Crystal	Space group	System	Theory	Remark	Formation energy [eV]
Ca4Cu	No. 2	neutral B interstitial (B_i), in the copper-rich limit, using a cell of 30 atoms	vdW-DF-cx	doubtful: it includes the strain energy of another functional's geometry	0.72
Ga6AlN7	No. 8	neutral Ga-on-N antisite (Ga_N) (site 2 of 7), 28-atom cell, chemical potentials of the pure elements	GGA-PBEsol	-	6.69
PtNi5GeSi5	No. 6	neutral vacancy on the Ni sublattice (V_Ni) (site 1 of 5), 24-atom cell, chemical potentials of the pure elements	HSE	doubtful: it includes the strain energy of another functional's geometry	2.10
Li9NS3	No. 221	neutral He interstitial (He_i), 52-atom cell, chemical potentials of the pure elements	LDA	doubtful: it includes the strain energy of another functional's geometry	0.58
Mg2Cd3S5	Imm2	neutral S vacancy (next to 3 Cd and 1 Mg), 30-atom cell, from the pure elements	r²SCAN	-	3.27
SrMgZnGe2	No. 119	neutral Ge-on-Zn antisite (Ge_Zn), 25-atom cell, chemical potentials of the pure elements	r2SCAN+SOC	doubtful: it includes the strain energy of another functional's geometry	1.03
MgCd2S2Te	No. 156	neutral O interstitial (O_i), 24-atom cell, chemical potentials of the pure elements	LDA	doubtful: it includes the strain energy of another functional's geometry	-1.34
Sc5S7	No. 12	neutral vacancy on the S sublattice (V_S) (site 4 of 4), in the scandium-rich limit, using a cell of 36 atoms	r2SCAN+D3(BJ)	-	0.49
W5MoIr5Cu	Pm	neutral W vacancy (site 1 of 5), 24-atom cell, from the pure elements	optB86b-vdW	doubtful: it includes the strain energy of another functional's geometry	3.24
InGa6P3As4	No. 1	neutral vacancy on the Ga sublattice (V_Ga) (site 3 of 6), 28-atom cell, chemical potentials of the pure elements	r²SCAN	-	3.94
SrRh4Si3	P4/mmm	neutral Sr vacancy, 32-atom cell, from the pure elements	GGA-PBEsol	-	3.66
La2Pd4NiSb3	No. 115	neutral Ni-on-Sb antisite (Ni_Sb) (5-fold site), 30-atom cell, chemical potentials of the pure elements	r²SCAN	-	2.67
Zr3CN	R3m	neutral Zr vacancy (next to 3 C and 3 N), 35-atom cell, from the pure elements	HSE	doubtful: it includes the strain energy of another functional's geometry	5.92
monoclinic Ba2CoSi2O7	-	neutral H interstitial (H_i), 24-atom cell, chemical potentials of the pure elements	r²SCAN	-	1.71
Pd2AuZn3	No. 123	neutral Zn-on-Pd antisite (Zn_Pd), 24-atom cell, chemical potentials of the pure elements	LDA	doubtful: it includes the strain energy of another functional's geometry	1.13
NiAs-type MgSe	-	neutral vacancy on the Mg sublattice (V_Mg), in the selenium-rich limit, using a cell of 36 atoms	r²SCAN	-	1.82